Formula; Symmetry; System; Functional; Average nearest-neighbour interatomic distance [angstrom]; Slab thickness between the outermost nuclei [angstrom]; Shortest interatomic distance d_min [angstrom]
(001)-oriented monoclinic O2Zr surface; P2_1/c, monoclinic; t_film = 7.8 Å; PBEsol; 1.997; 7.200; 1.972